r2SCAN ΔSCF gives the point defect F(O) in cubic Y2O3 (charge +1, atom: Y with 5 O at 2.19 to 2.31 Å and 1 F at 2.39 Å, 2.4 Å from the defect) (remark: such values missed their lab check, which had only other elements) an Y 3d BE shift referenced to the same crystallographic site in the pristine host of 0.58 eV, a ΔEB(Y 3d) relative to the perfect-crystal Y site average of 0.55 eV, an initial-state Y 3d binding-energy shift with respect to the corresponding site in the pristine crystal of 0.54 eV and a screening contribution to the Y 3d binding-energy shift with respect to the corresponding site in the pristine crystal of 0.04 eV.
r2SCAN ΔSCF on HSE06 geometries predicts that a Y atom (bonded to 5 O at 2.14 to 2.32 Å; 2.1 Å into the amorphous Y2O3 from the interface) in a stack of amorphous Y2O3 on amorphous SiO2 (remark: atoms' shifts narrowly missed their lab check; one small model of the interface) has an Y 3d core-level shift with respect to the mean binding energy in the a-Y2O3 interior of 0.49 eV.